Relaxed structures from a DFT study of interstitial H near the interface of amorphous SiO2 on monolayer MoS2

They can include metastable forms and reference structures, such as a clean host or a free molecule. Learned potentials proposed many of the starting structures, and made any amorphous part.

A periodic cell (H9Mo16O86S32Si41, net moment 1 μB), relaxed in r2SCAN+rVV10:
184
Lattice="12.6898 0 0 0 10.9897 0 0 0 22.2049" pbc="T T T"
S 7.126 0.015 1.535
S 10.306 0.001 1.518
S 8.715 2.758 1.521
S 11.878 2.771 1.495
S 7.132 5.502 1.539
S 10.32 5.505 1.534
S 11.895 8.234 1.542
S 5.548 8.261 1.548
S 8.727 8.259 1.533
S 0.791 10.975 1.512
S 3.96 0.033 1.566
S 2.388 2.775 1.593
S 5.539 2.761 1.557
S 0.817 5.507 1.565
S 3.956 5.504 1.569
S 2.391 8.256 1.585
Mo 0.751 1.82 3.024
Mo 7.146 1.845 3.094
Mo 10.305 1.843 3.069
Mo 3.978 1.857 3.144
Mo 5.558 4.595 3.111
Mo 8.73 4.585 3.085
Mo 11.902 4.592 3.091
Mo 0.79 7.338 3.117
Mo 3.976 7.34 3.117
Mo 7.15 7.339 3.088
Mo 10.306 7.334 3.093
Mo 2.378 10.102 3.116
Mo 5.551 10.097 3.107
Mo 8.719 10.083 3.083
Mo 11.892 10.075 3.081
Mo 2.393 4.602 3.158
S 0.774 0.03 4.641
S 10.301 0.007 4.618
S 8.741 2.755 4.644
S 11.902 2.756 4.607
S 10.308 5.499 4.642
S 5.577 8.255 4.646
S 8.724 8.255 4.648
S 3.966 0.014 4.673
S 7.148 0.016 4.655
S 5.589 2.765 4.669
S 0.769 5.514 4.681
S 3.991 5.528 4.683
S 7.158 5.509 4.651
S 2.379 8.266 4.672
S 11.883 8.259 4.658
S 2.479 2.814 4.827
H 3.332 3.294 5.815
H 4.869 8.766 6.855
O 11.142 1.36 7.133
H 11.799 6.701 7.205
O 4.606 9.522 7.391
H 10.794 0.544 7.508
O 10.981 3.967 7.667
H 10.241 8.361 7.701
O 11.028 6.649 7.78
O 9.706 9.172 7.755
O 0.639 2.74 7.916
Si 11.696 2.566 8.045
O 7.199 9.867 8.01
Si 5.659 10.095 8.47
Si 10.836 5.266 8.633
O 5.28 0.661 8.691
Si 8.425 9.09 8.738
O 3.103 2.157 8.848
O 8.026 7.564 9.098
Si 1.55 2.342 9.212
O 9.339 5.307 9.234
O 5.511 3.138 9.433
Si 4.563 1.842 9.506
O 6.62 5.417 9.477
O 11.398 2.254 9.628
O 0.928 0.925 9.771
O 11.998 5.141 9.751
Si 8.042 6.118 9.787
O 5.551 9.326 9.887
O 8.737 9.82 10.144
O 4.053 5.134 10.245
Si 5.54 4.516 10.272
O 1.318 3.476 10.365
O 1.65 6.073 10.435
O 11.196 10.754 10.417
Si 12.143 1.075 10.462
Si 0.583 4.884 10.701
O 3.705 7.653 10.681
Si 3.142 6.202 11.034
O 9.116 1.235 11.136
O 4.399 1.556 11.091
Si 4.534 8.953 11.066
Si 9.699 10.702 11.058
O 3.462 10.144 11.297
O 8.119 6.082 11.406
O 5.87 4.369 11.86
O 12.433 1.483 12.005
O 10.564 5.982 11.992
Si 3.744 0.514 12.134
O 9.142 3.668 12.182
O 0.185 4.998 12.287
O 6.977 2.14 12.399
Si 8.601 2.15 12.373
Si 9.147 5.292 12.362
O 5.436 8.742 12.402
O 0.738 10.086 12.507
O 3.131 5.972 12.648
O 9.737 10.101 12.569
O 2.363 1.153 12.667
O 12.533 7.616 12.743
Si 0.836 0.677 12.889
Si 11.888 6.142 12.903
Si 6.058 3.301 13.052
O 4.775 0.101 13.321
Si 0.694 8.78 13.457
O 7.301 10.334 13.522
Si 5.776 9.832 13.56
O 9.056 1.348 13.727
O 4.655 2.79 13.691
O 2.216 8.238 13.684
Si 8.85 10.714 13.797
O 8.871 5.604 13.913
Si 2.78 6.751 14.025
O 6.879 3.906 14.323
O 0.444 0.885 14.433
O 11.409 6.011 14.45
O 1.597 6.022 14.889
O 4.14 6.849 14.915
O 0.057 9.283 14.877
O 5.527 9.13 14.983
Si 9.903 6.057 15.068
Si 4.057 2.855 15.203
O 2.81 3.849 15.203
O 9.344 10.106 15.192
O 9.319 7.491 15.53
Si 0.271 10.737 15.574
O 3.562 1.406 15.712
Si 6.764 3.68 15.926
Si 4.81 7.978 15.859
Si 1.799 4.83 15.976
O 5.188 3.433 16.221
O 9.92 5.013 16.302
Si 9.238 8.917 16.278
O 7.597 2.361 16.397
O 1.63 10.711 16.443
O 11.75 0.224 16.487
O 0.501 3.955 16.452
O 3.651 8.69 16.738
O 7.362 4.925 16.784
Si 2.672 0.85 16.943
O 5.922 7.406 16.91
O 7.853 9.147 17.114
O 10.518 8.934 17.245
O 2.445 5.447 17.335
Si 8.838 4.926 17.504
O 9.599 1.127 17.584
O 1.884 2.06 17.663
Si 11.157 0.843 17.848
Si 8.356 2.113 17.823
Si 0.606 3.059 17.829
O 3.642 0.1 17.992
Si 6.664 8.417 17.966
Si 3.846 9.488 18.139
O 11.97 2.21 18.181
O 8.946 3.544 18.333
O 9.144 6.173 18.457
O 5.437 9.343 18.543
O 12.664 8.524 18.71
Si 11.148 9.101 18.723
H 6.772 0.815 18.772
Si 2.109 5.26 18.929
O 7.338 1.57 18.953
O 0.971 4.088 19.026
O 11.256 10.706 19.022
O 2.711 8.918 19.135
O 7.396 7.828 19.281
H 3.935 4.103 19.516
O 1.543 6.617 19.561
Si 8.878 7.239 19.647
Si 1.309 8.213 19.596
O 10.099 8.32 19.699
O 3.447 4.893 19.759
O 8.848 6.555 21.102
O 0.919 8.751 21.063
H 8.064 6.072 21.381
H 1.579 8.685 21.765

A periodic cell (H9Mo16O86S32Si41, charge +1), relaxed in r2SCAN+rVV10:
184
Lattice="12.6898 0 0 0 10.9897 0 0 0 22.2049" pbc="T T T"
S 10.414 0.001 1.548
S 8.827 2.744 1.548
S 10.416 5.499 1.546
S 8.825 8.252 1.542
S 0.894 0.033 1.594
S 4.06 0.02 1.581
S 7.229 0.004 1.552
S 5.639 2.747 1.575
S 12.019 2.745 1.576
S 2.48 2.766 1.63
S 0.907 5.512 1.574
S 4.052 5.502 1.584
S 7.224 5.485 1.559
S 2.491 8.262 1.603
S 5.647 8.254 1.558
S 11.995 8.252 1.563
Mo 7.245 1.833 3.114
Mo 10.406 1.83 3.113
Mo 5.647 4.581 3.13
Mo 8.829 4.578 3.103
Mo 11.998 4.599 3.114
Mo 0.887 7.342 3.134
Mo 4.078 7.34 3.135
Mo 7.244 7.331 3.098
Mo 10.403 7.332 3.105
Mo 2.485 10.097 3.148
Mo 5.654 10.083 3.126
Mo 8.819 10.073 3.103
Mo 11.987 10.078 3.123
Mo 0.894 1.846 3.171
Mo 4.08 1.827 3.157
Mo 2.47 4.615 3.165
S 4.083 -0.001 4.702
S 7.248 0.003 4.674
S 5.691 2.749 4.691
S 8.827 2.751 4.669
S 11.946 2.79 4.665
S 0.866 5.525 4.701
S 4.087 5.529 4.7
S 7.25 5.502 4.666
S 10.397 5.506 4.661
S 5.681 8.246 4.671
S 8.817 8.242 4.66
S 11.974 8.247 4.679
S 2.483 8.255 4.694
S 0.874 10.958 4.705
S 10.386 10.981 4.658
S 2.634 2.848 4.829
H 1.406 2.149 5.061
O 11.116 1.399 7.124
H 4.543 8.523 7.3
O 4.54 9.478 7.401
H 10.738 0.608 7.525
O 10.966 4.003 7.661
H 11.986 6.922 7.687
H 10.18 8.337 7.681
O 9.635 9.143 7.695
O 11.062 6.692 7.829
O 0.618 2.752 7.894
O 7.144 9.854 7.974
Si 11.673 2.601 8.053
Si 5.612 10.088 8.46
O 5.237 0.66 8.611
Si 10.821 5.29 8.651
Si 8.374 9.085 8.711
O 3.076 2.156 8.82
O 7.975 7.565 9.089
Si 1.529 2.346 9.198
O 9.307 5.321 9.195
O 5.493 3.121 9.41
Si 4.537 1.83 9.47
O 6.594 5.406 9.464
O 11.375 2.275 9.624
O 0.893 0.929 9.739
O 11.987 5.145 9.755
Si 8.009 6.117 9.78
O 5.53 9.341 9.884
O 8.71 9.835 10.096
O 4.027 5.107 10.228
Si 5.518 4.495 10.259
Si 12.116 1.08 10.45
O 1.298 3.475 10.352
O 1.638 6.071 10.423
O 11.163 10.765 10.381
O 3.717 7.629 10.636
Si 0.574 4.884 10.709
O 4.382 1.512 11.046
Si 3.134 6.191 11.019
Si 9.667 10.706 11.03
O 9.086 1.238 11.114
Si 4.515 8.939 11.064
O 3.427 10.113 11.292
O 8.104 6.073 11.394
O 5.851 4.354 11.844
O 12.412 1.479 11.989
O 10.549 5.966 11.986
Si 3.72 0.494 12.111
O 9.117 3.661 12.173
O 0.176 4.997 12.288
O 6.954 2.131 12.397
Si 8.578 2.142 12.363
Si 9.129 5.284 12.36
O 5.418 8.728 12.394
O 0.709 10.082 12.49
O 9.706 10.09 12.533
O 2.341 1.147 12.632
O 3.125 5.977 12.632
O 12.506 7.612 12.736
Si 0.816 0.671 12.874
Si 11.868 6.136 12.905
Si 6.037 3.295 13.046
O 4.755 0.094 13.296
Si 0.671 8.778 13.445
Si 5.756 9.827 13.549
O 7.282 10.323 13.511
O 9.044 1.333 13.708
O 4.631 2.785 13.677
O 2.196 8.237 13.661
Si 8.834 10.699 13.776
O 8.851 5.6 13.908
Si 2.762 6.753 14.009
O 6.853 3.91 14.314
O 0.434 0.883 14.419
O 11.389 6.002 14.449
O 1.573 6.022 14.863
O 4.116 6.851 14.906
O 0.041 9.283 14.867
O 5.498 9.134 14.975
Si 9.882 6.046 15.068
Si 4.032 2.855 15.19
O 2.787 3.85 15.187
O 9.34 10.088 15.165
O 9.301 7.478 15.536
Si 0.254 10.738 15.562
O 3.537 1.406 15.701
Si 4.786 7.979 15.849
Si 6.737 3.683 15.917
Si 1.772 4.832 15.953
O 5.16 3.436 16.211
O 9.896 5.003 16.302
Si 9.226 8.913 16.265
O 7.569 2.362 16.386
O 0.477 3.958 16.435
O 1.607 10.712 16.44
O 11.73 0.226 16.472
O 3.627 8.689 16.732
O 7.337 4.924 16.781
Si 2.649 0.854 16.934
O 5.902 7.411 16.899
O 7.84 9.152 17.099
O 10.504 8.93 17.241
O 2.415 5.461 17.311
Si 8.812 4.918 17.501
O 9.577 1.128 17.566
O 1.862 2.067 17.652
Si 11.135 0.849 17.83
Si 8.328 2.106 17.808
Si 0.583 3.065 17.812
Si 6.647 8.425 17.948
O 3.619 0.105 17.985
Si 3.831 9.494 18.126
O 11.947 2.216 18.169
O 8.911 3.536 18.334
O 9.123 6.156 18.468
O 5.421 9.352 18.531
H 6.719 0.82 18.721
O 12.639 8.53 18.747
Si 11.124 9.11 18.719
O 7.311 1.546 18.935
Si 2.086 5.267 18.902
O 0.946 4.098 19.009
O 11.232 10.716 19.011
O 2.701 8.922 19.135
O 7.378 7.832 19.266
H 3.991 4.197 19.357
O 1.525 6.617 19.562
Si 8.858 7.247 19.632
Si 1.302 8.214 19.594
O 3.434 4.89 19.719
O 10.073 8.332 19.7
O 8.816 6.576 21.105
O 0.965 8.745 21.09
H 8.101 5.957 21.275
H 1.715 8.797 21.69

A periodic cell (H9Mo16O86S32Si41, net moment 1 μB), relaxed in r2SCAN+rVV10:
184
Lattice="12.6898 0 0 0 10.9897 0 0 0 22.2049" pbc="T T T"
S 1.927 2.679 1.702
S 5.083 2.666 1.685
S 8.257 2.666 1.662
S 11.441 2.673 1.658
S 0.348 5.424 1.677
S 3.501 5.409 1.688
S 6.676 5.409 1.665
S 9.852 5.414 1.665
S 1.933 8.163 1.712
S 5.088 8.162 1.679
S 8.264 8.17 1.66
S 11.438 8.166 1.665
S 0.338 10.912 1.669
S 3.503 10.922 1.681
S 6.669 10.915 1.667
S 9.847 10.911 1.655
Mo 0.325 1.746 3.222
Mo 6.676 1.752 3.227
Mo 9.846 1.751 3.209
Mo 5.091 4.499 3.235
Mo 8.267 4.497 3.217
Mo 11.435 4.514 3.211
Mo 0.329 7.25 3.232
Mo 3.507 7.232 3.242
Mo 6.693 7.241 3.215
Mo 9.844 7.247 3.212
Mo 1.921 10.007 3.237
Mo 5.09 10.005 3.228
Mo 8.258 9.996 3.214
Mo 11.432 10.005 3.216
Mo 3.511 1.747 3.251
Mo 1.918 4.515 3.254
S 11.434 2.69 4.735
S 1.898 2.667 4.805
S 5.104 2.669 4.793
S 8.27 2.667 4.774
S 0.315 5.428 4.792
S 3.516 5.413 4.802
S 6.69 5.415 4.775
S 9.844 5.417 4.764
S 1.919 8.169 4.789
S 5.11 8.152 4.755
S 8.267 8.165 4.772
S 11.425 8.174 4.765
S 0.325 10.91 4.78
S 3.508 10.909 4.792
S 6.681 10.913 4.777
S 9.836 10.913 4.755
H 1.165 2.632 6.848
H 4.899 8.893 6.783
H 11.716 6.577 6.886
O 11.13 1.228 7.228
O 4.706 9.538 7.48
H 10.914 0.344 7.56
O 11.098 3.915 7.636
H 10.418 8.451 7.573
O 11.129 6.608 7.653
O 0.766 2.606 7.779
O 9.93 9.269 7.762
Si 11.686 2.485 8.015
O 7.366 9.859 7.96
Si 5.84 10.107 8.455
Si 10.965 5.271 8.553
O 5.512 0.691 8.681
Si 8.611 9.123 8.691
O 3.284 2.149 8.753
O 8.268 7.585 9.048
Si 1.765 2.308 9.187
O 9.494 5.283 9.208
Si 4.764 1.873 9.444
O 5.671 3.192 9.37
O 6.78 5.478 9.435
O 11.647 2.299 9.616
O 12.161 5.181 9.641
O 1.108 0.922 9.719
Si 8.217 6.145 9.743
O 5.777 9.375 9.901
O 8.892 9.874 10.098
O 1.459 3.525 10.188
Si 5.703 4.565 10.219
O 4.211 5.169 10.198
O 1.824 6.112 10.358
O 11.364 10.786 10.374
Si 12.334 1.077 10.451
Si 0.74 4.942 10.597
O 3.884 7.698 10.632
O 4.53 1.621 11.027
Si 3.31 6.25 10.979
Si 4.722 8.988 11.04
Si 9.857 10.74 11.015
O 9.311 1.287 11.085
O 3.65 10.188 11.251
O 8.292 6.116 11.363
O 6.038 4.407 11.804
O 10.742 6.017 11.929
O 12.645 1.514 11.967
Si 3.932 0.558 12.086
O 9.322 3.706 12.138
O 0.352 5.014 12.182
O 7.15 2.181 12.33
Si 8.774 2.191 12.325
Si 9.326 5.332 12.319
O 5.586 8.762 12.398
O 0.917 10.112 12.464
O 9.902 10.142 12.523
O 2.548 1.181 12.636
O 3.286 6.015 12.591
O 0.038 7.633 12.682
Si 12.071 6.162 12.836
Si 1.029 0.695 12.871
Si 6.236 3.342 12.999
O 4.977 0.157 13.258
Si 0.871 8.802 13.415
Si 5.942 9.866 13.538
O 7.475 10.347 13.499
O 4.835 2.831 13.64
O 2.395 8.274 13.647
O 9.218 1.383 13.677
Si 9.021 10.748 13.762
O 9.062 5.645 13.87
Si 2.96 6.784 13.981
O 7.07 3.942 14.262
O 0.611 0.906 14.4
O 11.602 6.023 14.383
O 1.78 6.048 14.842
O 0.223 9.305 14.827
O 4.325 6.885 14.859
Si 10.101 6.096 15.022
O 5.656 9.197 14.968
O 9.54 10.152 15.148
Si 4.248 2.893 15.161
O 2.994 3.877 15.158
O 9.534 7.54 15.466
Si 0.461 10.749 15.542
O 3.768 1.44 15.669
Si 4.976 8.006 15.829
Si 6.961 3.721 15.87
Si 1.987 4.86 15.938
O 5.384 3.483 16.164
Si 9.428 8.958 16.234
O 7.79 2.398 16.334
O 10.122 5.064 16.261
O 0.69 3.985 16.412
O 1.85 10.716 16.355
O 11.966 0.243 16.476
O 7.566 4.965 16.722
O 3.81 8.674 16.731
Si 2.869 0.864 16.887
O 6.111 7.434 16.852
O 8.03 9.178 17.046
O 10.698 8.98 17.207
O 2.638 5.479 17.29
O 9.794 1.161 17.512
Si 9.035 4.964 17.462
O 2.054 2.061 17.597
Si 11.344 0.878 17.82
Si 8.549 2.144 17.761
Si 0.798 3.082 17.787
O 3.829 0.113 17.938
Si 6.849 8.446 17.914
O 12.152 2.249 18.144
Si 4.019 9.5 18.118
O 9.14 3.573 18.272
O 9.334 6.198 18.43
O 5.617 9.36 18.496
O 0.17 8.588 18.637
H 6.982 0.83 18.729
Si 11.336 9.141 18.686
O 7.531 1.601 18.888
Si 2.3 5.298 18.888
O 1.187 4.101 18.982
O 11.422 10.746 18.995
O 2.884 8.96 19.127
O 7.592 7.865 19.222
O 1.707 6.653 19.494
H 4.085 4.125 19.588
Si 9.067 7.276 19.614
Si 1.474 8.249 19.565
O 3.64 4.964 19.723
O 10.296 8.346 19.653
O 1.024 8.765 21.015
O 9.024 6.621 21.078
H 8.225 6.19 21.391
H 1.536 8.56 21.811

A periodic cell (H9Mo16O86S32Si41, net moment 1 μB), relaxed in r2SCAN+rVV10:
184
Lattice="12.6898 0 0 0 10.9897 0 0 0 22.2049" pbc="T T T"
S 0.583 5.563 1.539
S 3.798 10.972 1.548
S 0.616 0.024 1.565
S 6.956 0.007 1.563
S 10.131 0.022 1.558
S 2.241 2.804 1.649
S 5.393 2.759 1.569
S 8.55 2.76 1.555
S 11.723 2.776 1.551
S 3.789 5.511 1.58
S 6.962 5.501 1.556
S 10.134 5.518 1.564
S 5.374 8.243 1.565
S 2.204 8.259 1.614
S 8.547 8.269 1.557
S 11.703 8.278 1.565
Mo 0.584 1.84 3.119
Mo 3.872 1.754 3.135
Mo 6.976 1.839 3.122
Mo 10.135 1.857 3.113
Mo 5.392 4.587 3.126
Mo 8.549 4.594 3.113
Mo 11.718 4.618 3.114
Mo 2.126 4.731 3.146
Mo 3.797 7.335 3.137
Mo 6.975 7.332 3.109
Mo 0.578 7.359 3.136
Mo 10.123 7.354 3.118
Mo 2.206 10.104 3.135
Mo 5.373 10.071 3.125
Mo 8.543 10.089 3.116
Mo 11.713 10.102 3.123
S 2.231 2.791 4.565
S 0.607 0.024 4.686
S 6.964 0.007 4.678
S 10.115 0.023 4.662
S 5.413 2.759 4.687
S 8.558 2.764 4.676
S 11.713 2.789 4.651
S 3.806 5.518 4.693
S 6.974 5.507 4.673
S 10.12 5.516 4.668
S 0.549 5.564 4.73
S 5.398 8.234 4.664
S 2.194 8.267 4.686
S 8.54 8.259 4.676
S 11.69 8.283 4.686
S 3.803 10.964 4.709
H 2.1 2.744 5.917
H 4.896 8.801 6.844
O 11.265 1.308 7.14
H 11.84 6.635 7.125
O 4.66 9.542 7.415
H 10.857 0.52 7.517
O 11.068 3.936 7.659
H 10.326 8.357 7.672
O 9.788 9.165 7.733
O 11.109 6.617 7.753
O 0.739 2.711 7.892
Si 11.786 2.539 8.037
O 7.274 9.847 7.995
Si 5.742 10.089 8.474
Si 10.917 5.244 8.618
O 5.386 0.658 8.712
Si 8.508 9.078 8.719
O 3.191 2.141 8.836
O 8.123 7.552 9.086
Si 1.641 2.325 9.209
O 9.423 5.285 9.224
O 5.592 3.141 9.429
Si 4.653 1.841 9.506
O 6.705 5.415 9.47
O 11.496 2.245 9.621
O 12.079 5.126 9.738
O 1.016 0.911 9.767
Si 8.131 6.107 9.776
O 5.643 9.313 9.889
O 8.821 9.817 10.121
O 4.137 5.141 10.237
O 1.401 3.469 10.347
Si 5.622 4.519 10.267
O 1.73 6.065 10.423
O 11.277 10.746 10.41
Si 12.23 1.062 10.459
Si 0.664 4.877 10.69
O 3.772 7.659 10.679
Si 3.22 6.203 11.026
Si 9.776 10.696 11.043
O 9.195 1.23 11.121
O 4.473 1.57 11.092
Si 4.614 8.952 11.063
O 3.55 10.153 11.284
O 8.207 6.075 11.396
O 5.95 4.371 11.855
O 12.517 1.476 11.999
O 10.65 5.974 11.983
Si 3.826 0.518 12.131
O 9.226 3.661 12.17
O 0.269 4.989 12.275
O 7.056 2.139 12.387
Si 8.68 2.144 12.359
Si 9.234 5.285 12.354
O 5.506 8.737 12.404
O 0.821 10.08 12.501
O 3.208 5.968 12.639
O 9.807 10.092 12.553
O 2.443 1.149 12.667
O 12.618 7.608 12.734
Si 0.917 0.67 12.887
Si 11.973 6.134 12.896
Si 6.139 3.3 13.046
O 4.855 0.102 13.316
Si 0.776 8.774 13.451
O 7.376 10.326 13.52
Si 5.85 9.828 13.559
O 9.134 1.34 13.713
O 4.736 2.791 13.687
O 2.298 8.233 13.678
Si 8.926 10.707 13.785
O 8.957 5.594 13.905
Si 2.859 6.745 14.017
O 6.963 3.902 14.316
O 0.518 0.879 14.428
O 11.492 6.007 14.442
O 1.674 6.016 14.88
O 4.218 6.843 14.908
O 0.137 9.276 14.87
O 5.593 9.13 14.983
Si 9.986 6.054 15.061
Si 4.14 2.854 15.201
O 2.897 3.852 15.205
O 9.427 10.102 15.178
O 9.397 7.488 15.516
Si 0.35 10.73 15.569
O 3.643 1.406 15.709
Si 6.85 3.676 15.919
Si 4.881 7.972 15.855
Si 1.877 4.829 15.973
O 5.275 3.429 16.218
O 10.006 5.017 16.299
Si 9.311 8.914 16.265
O 7.684 2.356 16.388
O 0.582 3.948 16.444
O 1.712 10.707 16.432
O 11.83 0.215 16.483
O 3.72 8.678 16.737
O 7.448 4.92 16.778
Si 2.751 0.846 16.937
O 5.997 7.4 16.902
O 7.921 9.147 17.092
O 10.585 8.931 17.238
O 2.514 5.454 17.332
Si 8.923 4.922 17.501
O 9.679 1.116 17.581
O 1.963 2.055 17.659
Si 11.238 0.834 17.844
Si 8.439 2.107 17.815
Si 0.685 3.054 17.823
O 3.719 0.093 17.986
Si 6.738 8.416 17.953
Si 3.917 9.48 18.137
O 12.049 2.204 18.174
O 9.034 3.537 18.324
O 9.223 6.163 18.463
O 5.509 9.336 18.535
O 0.052 8.513 18.674
Si 11.227 9.092 18.711
H 6.849 0.816 18.765
O 7.417 1.57 18.944
Si 2.181 5.261 18.926
O 1.046 4.085 19.019
O 11.339 10.696 19.016
O 2.78 8.915 19.134
O 7.478 7.832 19.265
H 4.005 4.099 19.514
O 1.616 6.615 19.565
Si 8.954 7.24 19.642
Si 1.373 8.21 19.584
O 10.183 8.311 19.692
O 3.521 4.892 19.752
O 0.946 8.761 21.036
O 8.902 6.571 21.104
H 8.102 6.115 21.381
H 1.56 8.659 21.775

A periodic cell (H9Mo16O86S32Si41, charge +1), relaxed in r2SCAN+rVV10:
184
Lattice="12.6898 0 0 0 10.9897 0 0 0 22.2049" pbc="T T T"
S 0.608 0.032 1.609
S 3.785 0.044 1.627
S 6.944 0.037 1.611
S 10.122 0.03 1.595
S 5.366 2.779 1.623
S 8.534 2.777 1.598
S 11.708 2.784 1.589
S 3.78 5.543 1.626
S 6.947 5.52 1.604
S 10.13 5.53 1.597
S 0.62 5.553 1.61
S 5.365 8.284 1.612
S 8.542 8.284 1.593
S 11.712 8.28 1.603
S 2.201 2.795 1.67
S 2.212 8.289 1.66
Mo 6.964 7.361 3.149
Mo 0.567 1.85 3.168
Mo 3.819 1.851 3.201
Mo 6.96 1.868 3.172
Mo 10.12 1.866 3.152
Mo 5.366 4.613 3.178
Mo 8.545 4.608 3.154
Mo 11.715 4.625 3.15
Mo 2.192 4.67 3.196
Mo 0.599 7.374 3.179
Mo 3.798 7.366 3.19
Mo 10.122 7.363 3.153
Mo 2.197 10.13 3.19
Mo 5.37 10.11 3.181
Mo 8.535 10.105 3.157
Mo 11.706 10.108 3.163
S 0.585 0.03 4.737
S 6.964 0.035 4.729
S 10.107 0.031 4.704
S 2.169 2.786 4.661
S 5.398 2.788 4.746
S 8.551 2.784 4.721
S 11.688 2.804 4.691
S 6.969 5.532 4.715
S 10.121 5.531 4.708
S 0.58 5.555 4.74
S 2.195 8.29 4.742
S 5.402 8.27 4.719
S 8.537 8.272 4.713
S 11.692 8.284 4.723
S 3.795 0.026 4.752
S 3.799 5.547 4.751
H 2.023 2.774 6.021
O 11.245 1.344 7.136
H 4.601 8.552 7.304
O 4.599 9.502 7.445
H 10.86 0.563 7.55
O 11.078 3.975 7.644
H 12.073 6.88 7.605
H 10.275 8.323 7.639
O 9.733 9.13 7.657
O 11.153 6.665 7.793
O 0.742 2.731 7.862
Si 11.786 2.575 8.033
O 7.232 9.826 7.95
Si 5.715 10.088 8.468
O 5.365 0.667 8.616
Si 10.924 5.269 8.627
Si 8.477 9.074 8.681
O 3.187 2.153 8.788
O 8.097 7.554 9.075
Si 1.643 2.336 9.189
O 9.412 5.299 9.177
O 5.595 3.129 9.397
O 6.699 5.408 9.447
Si 4.647 1.834 9.459
O 11.505 2.275 9.61
O 1.009 0.923 9.73
O 12.093 5.136 9.73
Si 8.12 6.106 9.763
O 5.654 9.353 9.901
O 8.819 9.843 10.054
Si 5.621 4.503 10.245
O 4.131 5.116 10.206
O 1.408 3.477 10.325
Si 12.229 1.074 10.44
O 1.74 6.073 10.399
O 11.269 10.765 10.363
O 3.817 7.638 10.61
Si 0.678 4.884 10.687
O 4.467 1.526 11.032
Si 3.236 6.199 10.996
Si 9.767 10.706 11.002
O 9.189 1.238 11.086
Si 4.615 8.941 11.058
O 3.528 10.119 11.276
O 8.213 6.065 11.377
O 5.949 4.36 11.83
O 12.518 1.479 11.977
O 10.655 5.957 11.969
Si 3.819 0.499 12.098
O 9.223 3.655 12.153
Si 8.676 2.138 12.338
O 0.282 4.994 12.267
Si 9.236 5.276 12.344
O 7.052 2.133 12.367
O 5.496 8.716 12.4
O 0.808 10.081 12.476
O 9.793 10.084 12.502
O 2.441 1.146 12.628
O 3.227 5.983 12.608
O 12.609 7.608 12.716
Si 0.917 0.668 12.867
Si 11.974 6.132 12.888
Si 6.138 3.295 13.027
O 4.858 0.098 13.278
Si 0.77 8.775 13.429
Si 5.845 9.823 13.544
O 7.374 10.308 13.496
O 2.295 8.237 13.644
O 9.135 1.324 13.681
O 4.733 2.784 13.659
Si 8.926 10.691 13.751
O 8.959 5.589 13.893
Si 2.862 6.752 13.989
O 6.959 3.903 14.295
O 0.527 0.879 14.408
O 11.492 6.001 14.432
O 1.672 6.015 14.837
O 0.138 9.276 14.849
O 4.213 6.849 14.888
O 5.575 9.146 14.974
Si 9.985 6.045 15.053
O 9.44 10.084 15.138
Si 4.134 2.852 15.173
O 2.887 3.845 15.167
O 9.396 7.477 15.512
Si 0.353 10.729 15.549
O 3.643 1.403 15.684
Si 4.873 7.976 15.841
Si 6.841 3.679 15.898
Si 1.87 4.827 15.931
O 5.263 3.437 16.191
Si 9.314 8.912 16.241
O 10.003 5.01 16.294
O 7.67 2.356 16.366
O 0.576 3.952 16.411
O 1.713 10.705 16.415
O 11.832 0.214 16.462
O 3.711 8.67 16.731
O 7.442 4.92 16.762
Si 2.75 0.848 16.914
O 5.996 7.406 16.881
O 7.924 9.155 17.065
O 10.585 8.932 17.222
O 2.512 5.458 17.287
O 9.677 1.119 17.546
Si 8.915 4.914 17.49
O 1.958 2.06 17.629
Si 11.234 0.842 17.816
Si 8.428 2.098 17.788
Si 0.681 3.059 17.79
Si 6.74 8.426 17.925
O 3.716 0.098 17.967
O 12.045 2.211 18.149
Si 3.918 9.486 18.119
O 9.014 3.527 18.313
O 9.217 6.144 18.469
O 5.511 9.345 18.515
H 6.817 0.815 18.702
O 0.047 8.524 18.688
Si 11.22 9.104 18.695
O 7.411 1.54 18.914
Si 2.183 5.265 18.879
O 1.045 4.094 18.985
O 11.33 10.708 18.996
O 2.785 8.928 19.132
O 7.48 7.841 19.239
H 4.082 4.189 19.345
O 1.619 6.615 19.535
Si 8.953 7.249 19.62
Si 1.381 8.21 19.566
O 3.53 4.891 19.697
O 10.179 8.321 19.682
O 0.984 8.733 21.047
O 8.887 6.602 21.103
H 8.142 6.023 21.285
H 1.679 8.722 21.713
